{"compound": "Au-In compound Au₂In", "space_group": "I4/mcm", "system": "(101) surface plane, film thickness 9.1 Å", "method": "GAM", "D(E) averaged from about 0.2 eV below to about 0.2 eV above EF [states/eV per atom]": 0.360}
{"compound": "Zr-Pd-In compound ZrPdIn₂", "space_group": "Cmcm", "system": "(001) surface plane, film thickness 6.9 Å", "method": "HSE06 hybrid DFT", "D(E) averaged from about 0.2 eV below to about 0.2 eV above EF [states/eV per atom]": 0.614}
{"compound": "Hf-Pd-Cu compound Hf₄PdCu", "space_group": "P4/mmm", "system": "(110) surface plane, film thickness 4.5 Å", "method": "DFT (PBEsol)", "D(E) averaged from about 0.2 eV below to about 0.2 eV above EF [states/eV per atom]": 1.249}
{"compound": "HfTaSSe₃", "space_group": "Pm", "method": "HSE06+D3(BJ)", "D(E) averaged from about 0.2 eV below to about 0.2 eV above EF [states/eV per atom]": 0.247}
{"compound": "Fe-Ir compound Fe₅Ir", "space_group": "Cmmm", "system": "(100) surface plane, film thickness 4.0 Å", "method": "r2SCAN meta-GGA", "D(E) averaged from about 0.2 eV below to about 0.2 eV above EF [states/eV per atom]": 0.903, "spin polarization P close to the Fermi level [%]": -62.82, "largest local magnetic moment (spin contribution) [Bohr magnetons]": 2.985}
{"compound": "Sr-Sc-In compound SrScIn", "system": "(100)-oriented slab, thickness ≈ 7 Å, indices referred to the ordered cell, Sn substituted for the outermost In", "method": "HSE06 hybrid DFT", "D(E) averaged from about 0.2 eV below to about 0.2 eV above EF [states/eV per atom]": 0.791}
{"compound": "Nb-Pd-Al compound NbPd₂Al₃", "space_group": "P4/mmm", "system": "(101) surface plane, film thickness 8.5 Å", "method": "DFT-LDA", "D(E) averaged from about 0.2 eV below to about 0.2 eV above EF [states/eV per atom]": 0.516}
{"compound": "hafnium tantalum niobium carbide HfTaNb₂C₄", "space_group": "R3m", "system": "(112̄0) surface plane, film thickness 6.3 Å", "method": "HSE06 hybrid DFT", "D(E) averaged from about 0.2 eV below to about 0.2 eV above EF [states/eV per atom]": 0.292}
{"compound": "uranium cobalt arsenide UCoAs₂", "space_group": "P4/nmm", "system": "(100) surface plane, film thickness 7.8 Å", "method": "r2SCAN meta-GGA", "D(E) averaged from about 0.2 eV below to about 0.2 eV above EF [states/eV per atom]": 0.765, "spin polarization P close to the Fermi level [%]": 46.60, "largest local magnetic moment (spin contribution) [Bohr magnetons]": 2.025}
{"compound": "calcium rhodium nitride CaRhN", "space_group": "P4/mmm", "method": "HSE06 hybrid DFT", "D(E) averaged from about 0.2 eV below to about 0.2 eV above EF [states/eV per atom]": 0.291, "average Fermi velocity [10⁵ m/s]": 9.446}
{"compound": "hafnium zirconium tantalum sulfide HfZrTaS₆", "space_group": "P312", "method": "rev-vdW-DF2", "D(E) averaged from about 0.2 eV below to about 0.2 eV above EF [states/eV per atom]": 0.406}
{"compound": "Ru-Pd-Ga compound RuPdGa₂", "system": "(110)-oriented slab, thickness ~9 Å, Sn replacing the outermost Ga atoms", "method": "WC", "D(E) averaged from about 0.2 eV below to about 0.2 eV above EF [states/eV per atom]": 0.444}
{"compound": "Sc-Co compound Sc₅Co", "space_group": "C2/m", "system": "(100) surface plane, film thickness 10.1 Å", "method": "DFT (PBEsol)", "D(E) averaged from about 0.2 eV below to about 0.2 eV above EF [states/eV per atom]": 1.480}
{"compound": "Mg-La-Al compound MgLa₃Al₂", "space_group": "P4/mmm", "system": "(110) surface plane, film thickness 5.3 Å", "method": "WC", "D(E) averaged from about 0.2 eV below to about 0.2 eV above EF [states/eV per atom]": 1.107}
{"compound": "Zr2WVC4", "system": "(11-20) film, about 8 Å thick, with Hf for the outermost Zr", "method": "DFT (PBEsol)", "D(E) averaged from about 0.2 eV below to about 0.2 eV above EF [states/eV per atom]": 0.402}
{"compound": "Zr-Ni-Zn compound Zr₄NiZn₃", "space_group": "P4/mmm", "system": "(110) surface plane, film thickness 11.5 Å", "method": "DFT-LDA", "D(E) averaged from about 0.2 eV below to about 0.2 eV above EF [states/eV per atom]": 1.082}